Ba₄TbO(BO₃)₃ (Cm); hybrid DFT (HSE06) (remark: 4f levels left out); theoretical least direct gap: 5.55 eV
yttrium indium oxide (P6₃cm); G0W0@r2SCAN (with r2SCAN's spin-orbit coupling added); theoretical least direct gap by G0W0 with spin-orbit coupling: 4.32 eV; theoretical excess of the least direct gap over the band gap by G0W0 with spin-orbit coupling: 0.31 eV
Zr₃PbC(310) surface (Pm-3m); r2SCAN+rVV10; surface energy: 1.79 J/m2
CsAg₂BiS₃ (P2₁/c); r2SCAN+rVV10; magnetic moment: 0.00 μB/atom
ZrAuIn (F-43m); r2SCAN+rVV10; formation energy: -0.60 eV/atom
Hf₄Ru₅In(0001) surface (R-3m); DFT (r2SCAN); work function: 4.30 eV
La4Sn2Sb (I-42d); DFT (r2SCAN); bulk modulus: 51 GPa
Dy₃Sb₂Se(010) surface (Immm); DFT (r2SCAN); adsorption energy of whole H2 in r2SCAN: -0.21 eV
BaIn6 (I4/mmm), slab: large; DFT (r2SCAN); adsorption energy of H by r2SCAN: 0.17 eV
ScIn₃₁Te₃₂S₁₆ (Cm); HSEsol; formation energy: -0.49 eV/atom
cubic Laves phase LaMg₂; DFT (r2SCAN); bulk modulus: 37 GPa
Sr₄Al₂O₆(O₂) (P2₁/c), (100) slab; DFT (r2SCAN); surface energy: 0.72 J/m2
Y4TaN5 (I4), (001) surface; DFT (r2SCAN); surface energy: 1.12 J/m2
LaPdBi (F-43m); r2SCAN+rVV10; density: 9.23 g/cm³; energy above competing phases: -83 meV/atom; cohesive energy: 4.83 eV/atom
MgCd₃S₄(010) surface (Pmn2₁); r2SCAN+rVV10; surface energy: 0.55 J/m2
BaCrTeO₆ (C2); r2SCAN+U; bulk modulus: 99 GPa